Formula & Case & Functional & Remark & Reaction energy at infinite separation of the adsorbed species [eV] \\
\hline
the reaction Ru(C2H5)Cp(CO)2* → Ru(CH3CH)Cp(CO)2* + H* on Ru(0001) & - & RPBE//rev-vdW-DF2 & this method puts whole depositions too far uphill & -0.36 \\
the reaction N2H4* + Br* → NH2NH* + HBr* on Mo(110) precovered with 5.3 Br per nm² & 1.12 nm² cell & rev-vdW-DF2 & not checked against measurements; the layer rearranges into a higher form than its reference, and a lower one may exist & 1.04 \\